{"formula": "hydroxylated monoclinic-phase HfO2(-111) at 2.3 terminal plus 2.3 bridging OH per nm²", "case": "reaction O-H* + BH3 → O-BH2* + H2 (first ligand exchange), 1.31 nm² cell", "xc": "HSE06-D3(BJ)//r2SCAN+rVV10", "calculated gap of the thin slab with its surface states (before the step) [eV]": 5.93, "highest occupied level of the slab (before the step, relative to vacuum) [eV]": -7.76, "lowest unoccupied level of the slab (before the step, relative to vacuum) [eV]": -1.83}
{"formula": "H-terminated Ge(111) (one H per surface Ge atom)", "case": "etch step (*Ge)Ge(OH)3 + H2O(g) + NH3(g) → *GeH + Ge(OH)4(g) + NH3(g) (H2O breaking the last Ge-Ge back bond, with NH3 as the proton's relay; once the site has reacted with 2 H2O), 1.25 nm² cell", "xc": "HSE06-D3(BJ)//r2SCAN+rVV10", "remark": "its k-points omit Γ, so the gap may be too wide; may include the relief of strain in an etched pit", "calculated gap of the thin slab with its surface states (after the step, with any gaseous product gone) [eV]": 1.90, "highest occupied level of the slab (after the step, with any gaseous product gone, relative to vacuum) [eV]": -4.88, "lowest unoccupied level of the slab (after the step, with any gaseous product gone, relative to vacuum) [eV]": -2.99}
{"formula": "H-covered 4H-SiC(11-20)", "case": "neutral S atom on C's site, 1.07 nm² cell", "xc": "HSE06-D3(BJ)//r2SCAN+rVV10", "remark": "includes a rearrangement of the surface; its k-points omit Γ, so the gap may be too wide", "calculated gap of the thin slab with its surface states (with S in the fourth atomic layer) [eV]": 1.38, "highest occupied level of the slab (with S in the fourth atomic layer, relative to vacuum) [eV]": -3.22, "lowest unoccupied level of the slab (with S in the fourth atomic layer, relative to vacuum) [eV]": -1.84, "calculated gap of the thin slab with its surface states (with S in the fifth atomic layer) [eV]": 1.38, "highest occupied level of the slab (with S in the fifth atomic layer, relative to vacuum) [eV]": -3.22, "lowest unoccupied level of the slab (with S in the fifth atomic layer, relative to vacuum) [eV]": -1.84}
{"formula": "F-terminated Si(110) (one F per surface Si atom)", "case": "etch step (*Si)(*SiF)SiF2 + F(g) → (*Si)SiF3 + *SiF• (F• breaking the Si-Si chain bond; once the site has reacted with 1 F2), 1.25 nm² cell", "xc": "HSE06-D3(BJ)//r2SCAN+rVV10", "remark": "its k-points omit Γ, so the gap may be too wide", "calculated gap of the thin slab with its surface states (before the step) [eV]": 2.45, "highest occupied level of the slab (before the step, relative to vacuum) [eV]": -7.44, "lowest unoccupied level of the slab (before the step, relative to vacuum) [eV]": -4.99, "calculated gap of the thin slab with its surface states (after the step, with any gaseous product gone) [eV]": 1.32, "highest occupied level of the slab (after the step, with any gaseous product gone, relative to vacuum) [eV]": -6.38, "lowest unoccupied level of the slab (after the step, with any gaseous product gone, relative to vacuum) [eV]": -5.06}